Computed values

Rb$_{2}$ReFCl$_{5}$ in I4mm, tetragonal; GAM; largest spin moment on one atom: 2.339 μB
Ag6Al in R-3; DFT-HSE06 (remark: doubtful: it includes the strain energy of another functional's geometry); formation energy: -0.03 eV/atom
UReB4 in Cmmm; DFT-PBEsol; formation energy: -0.55 eV/atom
TiCoAl in P$\bar{6}$2m, hexagonal; DFT-r2SCAN; volume: 13.6 Å³/atom